## Zr₄TaS₁₀ (C2/m), atomically thin sheet, 1 layer
r²SCAN+D3(BJ) results
DOS near EF (about ±0.2 eV): 0.291 states/eV per atom